Computed values

Rh interstitial in hydrogenated amorphous silicon carbonitride (a-SiCN:H, 21 at.% H) (net charge 0, mean of per-cell minimum-energy sites) was studied in r2SCAN (remark: the glass is a bond-switching model; the guest binds to a flaw of the glass in some cells), where its Bader effective charge of Rh, positive for electron loss equals -0.51 e and its total magnetization equals 1 μ_B. an extra Ni atom in ordinary-density amorphous SiO2 built by bond switching (net charge 0, mean of per-cell minimum-energy sites) was studied in DD-PBE0 on r²SCAN geometries (remark: not checked against measurements; the glass is a bond-switching model), where its E_sol vs. isolated Ni atom equals 0.07 eV. Within ωB97M-V//ωB97X-D3(BJ), the gas-phase ligand exchange via proton transfer InF3 + CH3C(O)OH → In(CH3C(O)O)F2 + HF is found to have an Eckart κ(T) for the highest transition state at T = 100 °C of 1, an Eckart κ(T) for the highest transition state at T = 200 °C of 1, an Eckart κ(T) for the highest transition state at T = 300 °C of 1 and an Eckart κ(T) for the highest transition state at T = 400 °C of 1. Within HSE06, Al on Ge's site in alpha-quartz GeO2 in P3121 (charge +1, spin 1, about C2 symmetry, nucleus: O with 1 Al at 1.68 Å and 1 Ge at 1.72 Å, 2.72 Å from the atom with the most spin, mean of 2 alike) is found to have an isotropic part of the ¹⁷O hyperfine tensor of -4.13 MHz, an axial component of the ¹⁷O hyperfine tensor, (A∥ − A_iso)/2 of -3.85 MHz, a quadrupolar coupling constant χ of oxygen-17 of -5.35 MHz, an EFG asymmetry parameter η of 0.19, a Voronoi spin population of the atom of 0.073 electrons and a s-projected spin magnetization within the atom's PAW sphere of 0.002 electrons.